{"formula": "C7H7N5O2S", "sg": "P-1", "case": "at 6 GPa", "xc": "HSEsol", "calculated VBM–CBM gap [eV]": 4.4}